DFT results

Calculations on Ti3C2As (space group P63/mmc) with DFT (LDA) (remark: doubtful: it includes the strain energy of another functional's geometry) yield a ΔHf of -0.97 eV/atom.
With vdW-DF3-opt2, we obtain for SnTlCsF6 (space group P312) a ΔHf of -2.58 eV/atom.
With DFT-r2SCAN, we obtain for BiSrBS4 (space group C2/m) a mean electronic dielectric constant ε∞ of 6.133 and a long-wavelength index of refraction (isotropic average) of 2.477.
Measurements on KN3 (I4/mcm) find a bulk modulus of 18.6 GPa. Calculations on KN3 (space group R-3m) with PET-OMat-S (machine-learned potential) yield a bulk elastic modulus of 16 GPa.
With WC, we obtain for Au4Rh3Pt2 (space group Fmm2) (remark: doubtful) a N(E) within ~0.4 eV of EF of 1.339 states/eV per atom.
With DFT (LDA), we obtain for ordered Hg0.5Zn0.5S0.5Se0.5 (space group R3m) (-1.5% biaxial strain in the (0001) plane) an average volume per atom of 22.8 Å³ per atom.
Calculations on monoclinic BiBaO3 (space group C2/m) (-1% biaxial strain in the (001) plane) with DFT-HSE06 yield a computed band gap of 0.72 eV.
With r2SCAN+SOC, we obtain for AlScGe (space group P21/m) a N(E) within ~0.4 eV of EF of 0.315 states/eV per atom.
With TASK, we obtain for Cu3Au3As2 (space group Fmmm) (remark: doubtful) a harmonic mean of the directional hole effective masses of 0.538 m_e.
With DFT-HSE06, we obtain for IrPt2Ni (space group Pmmm) (remark: doubtful) a bulk elastic modulus of 227 GPa.
Calculations on Hg4Cd2Te3SSe2 (space group P1) with DFT-PBEsol yield an average volume per atom of 30.7 Å³ per atom.
With PET-OMAD-S (machine-learned potential), we obtain for Zn2CuPd (space group P4/mmm) (remark: doubtful: it relaxed to a cell whose proportions differ from the given one's by over 8%) an average volume per atom of 13.0 Å³ per atom.